First-principles data

We ran rev-vdW-DF2 on the band of the Si-O stretch of OH bonded to Si (the higher in wavenumber of 2 such; one mode per cell) at the reacting site before the step O-H* + HfCl4 → O-HfCl3* + HCl on fully OH-passivated Si(111) (one group on each first-layer atom) (1.2 nm² cell) (remark: not checked against measurements; an idealized termination) and found that its absolute IR intensity A per cell (E-field perpendicular to the surface) is 270 km/mol. We ran PBEsol on the band of the Mo-N stretch of N bonded to two C and Mo (mixed with the skeletal bend at Mo bonded to four N; the higher in wavenumber of 2 such; one mode per cell) at the reacting site after the step N-H* + Mo(NtBu)2(NMe2)2 → N-Mo(NtBu)2(NMe2)* + HNMe2 on β-Si3N4(0001) with 6.0 NH2 and 6.0 NH per nm² (1.5 nm² cell) (remark: not checked against measurements; the product may have lower forms; rough, from few k-points) and found that its absolute IR intensity A per cell (E ∥ surface, both directions summed) is 100 km/mol. We ran PBEsol on the band of the Mo-Cl stretch of Cl bonded to Mo and W (one mode per cell) at the reacting site after the step MoCl4* → MoCl3* + Cl* (earlier: MoCl5 dissociates at its bond to Cl) on clean W(110) surface (1.1 nm² cell) (remark: not checked against measurements; the product may have lower forms) and found that its absolute IR intensity A per cell (E-field perpendicular to the surface) is 2.0 km/mol. We ran PBEsol on the band of the O-H stretch of OH bonded to Si (one mode per cell) at the reacting site before the step O-Hf(C5H5)(OH)2* + H2O → O-Hf(OH)3* + CpH (earlier: HfCp(NMe2)3 binds at O-H and loses NMe2 as HNMe2, then H2O replaces the grafted group's NMe2 with OH, releasing HNMe2 (twice)) on (101) surface of α-cristobalite SiO2 with 4.9 Q³ silanols/nm² (1.6 nm² cell) (remark: not checked against measurements; rough, from few k-points) and found that its absolute IR intensity A per cell (E ∥ surface, both directions summed) is 340 km/mol. When the band of the bend of OH bonded to Hf and two La (the highest in wavenumber of 3 such; one mode per cell) at the reacting site after the step O-H* + HfCl4 → O-HfCl3* + HCl on hydroxylated h-La2O3(0001) slab carrying 10.0 OH groups per nm² (1.2 nm² cell) is calculated with rev-vdW-DF2 (remark: not checked against measurements; one of several forms of this termination; the product may have lower forms), the absolute IR intensity A per cell (E-field perpendicular to the surface) is 69 km/mol. When the band of the C-H stretch of CH3 bonded to Si (mixed with the antisymmetric C-H stretch of CH3 bonded to N; one mode per cell) at the reacting site after the step SiMe3(NMe2) → SiMe3* + NMe2* on Ga2O3(010) (β phase, clean surface) (1.4 nm² cell) is calculated with rev-vdW-DF2 (remark: not checked against measurements; the product may have lower forms), the absolute IR intensity A per cell (E-field perpendicular to the surface) is 0.0 km/mol. When the band of the C-H stretch of CH3 bonded to two Mo and Pt (the highest in wavenumber of 3 such; one mode per cell) at the reacting site after the step Pt(MeCp)Me3 → Pt(MeCp)Me2* + Me* on clean Mo(110) surface (1.1 nm² cell) is calculated with r²SCAN+rVV10 (remark: not checked against measurements; other bonds also changed, which the equation doesn't show; the product may have lower forms), the absolute IR intensity A per cell (E-field perpendicular to the surface) is 1.1 km/mol. When the band of the antisymmetric Mo-O stretch of O bonded to Ir and Mo (one mode per cell) at the reacting site after the step MoO2Cl2 → MoO2Cl* + Cl* on clean Ir(111) surface (1.0 nm² cell) is calculated with rev-vdW-DF2 (remark: not checked against measurements; the product may have lower forms), the absolute IR intensity A per cell (E-field perpendicular to the surface) is 0.0 km/mol. When the band of the Ga-O stretch of O bonded to Ga and W (mixed with the W-O stretch of O bonded to Ga and W; one mode per cell) at the reacting site after the step O-WF5* + H2O → O-WF4(OH)* + HF (earlier: WF6 binds at O-H and loses F as HF) on a-InGaZnO4 (6.9 OH/nm²) (1.2 nm² cell) is calculated with PBEsol (remark: not checked against measurements; one small patch, and a learned potential made the glass; the product may have lower forms; less sure, as it couples to atoms that were held; rough, from few k-points), the absolute IR intensity A per cell (E ∥ surface, both directions summed) is 83 km/mol. We ran PBEsol on the band of the rock of CH3 bonded to C (mixed with the rock of CH2 bonded to C and N; the 2nd highest in wavenumber of 3 such; one mode per cell) at the reacting site after the step Ge-H* + Hf(NEtMe)4 → Ge-Hf(NEtMe)3* + HNEtMe on Ge(100)-(2×1), with one H on each dimer atom (1.3 nm² cell) (remark: not checked against measurements; the product may have lower forms; rough, from few k-points) and found that its absolute IR intensity A per cell (E ∥ surface, both directions summed) is 3.4 km/mol. We ran rev-vdW-DF2 on the band of the Hf-O stretch of OH bonded to Ga and Hf (mixed with the Ga-O stretch of OH bonded to Ga and Hf; one mode per cell) at the reacting site after the step O-H* + GaEt3 → O-GaEt2* + C2H6 on hydroxylated m-HfO2(-111) with 2.3 terminal and 2.3 bridging OH groups per nm² (1.3 nm² cell) (remark: not checked against measurements; the product may have lower forms; less sure, as it couples to atoms that were held) and found that its absolute IR intensity A per cell (E-field perpendicular to the surface) is 5.3 km/mol. We ran rev-vdW-DF2 on the band of the antisymmetric N-H stretch of hydrogen-bonded NH2 bonded to Al and Hf (one mode per cell) at the reacting site after the step N-H* + N-Hf(NH2)3* → (N)2Hf(NH2)2* + NH3 (earlier: HfCl4 binds at N-H and loses Cl as HCl, then NH3 replaces the grafted group's Cl with NH2, releasing HCl (three times)) on AlN(10-10), with one NH2 on each top Al and one H on each top N (0.9 nm² cell) (remark: not checked against measurements; the product may have lower forms) and found that its absolute IR intensity A per cell (E-field perpendicular to the surface) is 0.3 km/mol. We ran r²SCAN+rVV10 on the band of the bend of OH bonded to two Al (the 2nd highest in wavenumber of 3 such; 5 modes per cell) at the reacting site after the step O-H* + (O)2MoF4* → (O)3MoF3* + HF (earlier: MoF6 binds at O-H and loses F as HF, then the grafted group loses F as HF to another O-H) on hydroxylated α-Al2O3(0001) surface with 15.3 bridging OH groups per nm² (1.4 nm² cell) (remark: not checked against measurements; the product may have lower forms) and found that its absolute IR intensity A per cell (E-field perpendicular to the surface) is 94 km/mol. We ran PBEsol on the band of the Zr-O stretch of O bonded to Hf and Zr (mixed with the antisymmetric Zr-O stretch of O bonded to Hf and three Zr; one mode per cell) at the reacting site before the step O-H* + O-HfCl3* → (O)2HfCl2* + HCl (earlier: HfCl4 binds at O-H and loses Cl as HCl) on (-111) facet of monoclinic ZrO2 hydroxylated to 4.5 bridging OH sites per nm² (1.3 nm² cell) (remark: not checked against measurements; less sure, as it couples to atoms that were held; rough, from few k-points) and found that its absolute IR intensity A per cell (E ∥ surface, both directions summed) is 420 km/mol. When the band of the antisymmetric deformation of CH3 bonded to Al and Ru (the lower in wavenumber of 2 such; one mode per cell) at the reacting site after the step AlMe3 → AlMe2* + Me* on Ru(0001) surface with a (2×2) overlayer of O in hcp hollows at 0.25 ML coverage (1.0 nm² cell) is calculated with r²SCAN+rVV10 (remark: not checked against measurements; the product may have lower forms), the absolute IR intensity A per cell (E-field perpendicular to the surface) is 0.0 km/mol.